formula & space group & system & theory & cell volume per atom [Å³/atom] \\
\hline
AgAuS4 & P2/c, no. 13 & +1% biaxial strain in the (001) plane & HSE06 & 21.7 \\